DFT results

| Crystal | System | Theory | Result |
|---|---|---|---|
| first transition state in the aqueous cleavage of the Si-O bond of Si(CH3)(OH)2-OSi(OH)3 (a cluster model of a low-k organosilicate) by two HF | 3 further explicit waters, etchant at 1 mol/L, its parts already together, associative path; at this point: Si-F forms | B3LYP-D4/C-PCM | Si-O bond distance (bond to the leaving group) 1.700 Å; imaginary frequency (absolute value) 116 cm⁻¹; Si-F distance (forming bond) 2.237 Å; forming bond–leaving group bond angle 172 ° |
| second transition state in the aqueous cleavage of the Si-O bond of Si(CH3)2(OH)-OSi(OH)3 (a cluster model of a low-k organosilicate) by water (helped by NH3) | 3 further explicit waters, etchant at 1 mol/L, associative path; at this point: Si-O breaks | B3LYP-D4/C-PCM | Si-O bond distance (bond to the leaving group) 2.280 Å; imaginary frequency (absolute value) 114 cm⁻¹ |
| Si(OSiH3)3-OSiH3 cluster model of SiO2 at the second transition state of Si–O cleavage by H3PO4(aq) with H3O⁺(aq) | 3 further explicit waters, etchant at 1 mol/L, its parts already together, associative path; at this point: Si-O breaks | B3LYP-D4/C-PCM | Si-O bond distance (bond to the leaving group) 2.206 Å; imaginary frequency (absolute value) 87 cm⁻¹ |
| the intermediate in the aqueous cleavage of the Si-O bond of Si(OH)2F-OSiH3 (a cluster model of SiO2) by HF2⁻ | 1 further explicit water, etchant at 1 mol/L, associative path; at this point: adduct | B3LYP-D4/C-PCM | Si-O bond distance (bond to the leaving group) 1.666 Å |
| fourth intermediate in the aqueous cleavage of the Si-O bond of SiF3-OAl(OH)2(H2O) (a cluster model of a silicate of Al) by F⁻ | 3 further explicit waters, etchant at 1 mol/L, associative path; at this point: adduct | B3LYP-D4/C-PCM | Si-O bond distance (bond to the leaving group) 1.903 Å |
| transition state 2 of the aqueous-phase Si(OH)F2-OSiH3 + H3PO4 reaction (Si–O scission, cluster model of SiO2) | 4 further explicit waters, etchant at 1 mol/L, associative path; at this point: H transfer | B3LYP-D4/C-PCM | Si-O bond distance (bond to the leaving group) 1.819 Å; imaginary frequency (absolute value) 485 cm⁻¹ |
| third transition state in the aqueous cleavage of the Si-O bond of SiF3-OTi(OH)3 (a cluster model of a silicate of Ti) by OH⁻ | 3 further explicit waters, etchant at 1 mol/L, associative path; at this point: H transfer | B3LYP-D4/C-PCM | Si-O bond distance (bond to the leaving group) 1.772 Å; imaginary frequency (absolute value) 594 cm⁻¹ |
| the product complex of the gas-phase reaction Si(OCH3)3(CH2CH2CH3) + SiCl(OSiH3)3 → SiCl(OCH3)2(CH2CH2CH3) + Si(OCH3)(OSiH3)3 | singlet; second reactant: a molecular model of a chloride; surface modeled: silica | ωB97X-D3(BJ) | d(Si–O) for the bond formed by the reaction 1.63 Å; Mayer bond order for the silicon–oxygen bond established in the course of the reaction 1.19 |
| the third transition state in the aqueous cleavage of the Si-O bond of SiF3-OSi(OH)3 (a cluster model of SiO2) by F⁻ | 6 further explicit waters, etchant at 1 mol/L, associative path; at this point: H transfer | B3LYP-D4/C-PCM | Si-O bond distance (bond to the leaving group) 1.735 Å; imaginary frequency (absolute value) 330 cm⁻¹ |
| first transition state in the aqueous cleavage of the Si-O bond of Si(OSiH3)3-OSiH3 (a cluster model of SiO2) by HF with HCl | 3 further explicit waters, etchant at 1 mol/L, its parts already together, associative path; at this point: Si-F forms and 2 H transfers | B3LYP-D4/C-PCM | Si-O bond distance (bond to the leaving group) 1.718 Å; imaginary frequency (absolute value) 182 cm⁻¹; Si-F distance (forming bond) 2.118 Å; forming bond–leaving group bond angle 179 ° |
| first transition state in the aqueous cleavage of the Si-O bond of Si((CH2)3NH2)(OH)2-OSiH3 (a cluster model of a low-k film or a silane's monolayer) by H3PO4 | 3 further explicit waters, etchant at 1 mol/L, associative path; at this point: Si-O forms | B3LYP-D4/C-PCM | Si-O bond distance (bond to the leaving group) 1.716 Å; imaginary frequency (absolute value) 79 cm⁻¹; Si-O distance (forming bond) 2.119 Å; forming bond–leaving group bond angle 175 ° |
| first transition state in the aqueous cleavage of the Si-O bond of Si(OH)3-OAs(OH)2 (a cluster model of arsenic-doped oxide) by two HF | 3 further explicit waters, etchant at 1 mol/L, its parts already together, associative path; at this point: Si-F forms | B3LYP-D4/C-PCM | Si-O bond distance (bond to the leaving group) 1.661 Å; imaginary frequency (absolute value) 139 cm⁻¹; Si-F distance (forming bond) 2.189 Å; forming bond–leaving group bond angle 178 ° |
| the first intermediate in the aqueous cleavage of the Si-O bond of Si(OSiH3)(OH)2-OH (a cluster model of SiO2) by H2PO4⁻ | 3 further explicit waters, etchant at 1 mol/L, associative path; at this point: adduct | B3LYP-D4/C-PCM | Si-O bond distance (bond to the leaving group) 1.691 Å |
| the second transition state in the aqueous cleavage of the Si-O bond of Si(OSiH3)(OH)2-OSiH3 (a cluster model of SiO2) by water | 6 further explicit waters, in pure water, associative path; at this point: H transfer | B3LYP-D4/C-PCM | Si-O bond distance (bond to the leaving group) 1.891 Å; imaginary frequency (absolute value) 517 cm⁻¹ |
| the second transition state in the aqueous cleavage of the Si-O bond of Si(CH3)2(OH)-OSiH3 (a cluster model of a low-k organosilicate) by HF with H3PO4 | 3 further explicit waters, etchant at 1 mol/L, its parts already together, associative path; at this point: Si-O breaks and 2 H transfers | B3LYP-D4/C-PCM | Si-O bond distance (bond to the leaving group) 1.944 Å; imaginary frequency (absolute value) 678 cm⁻¹ |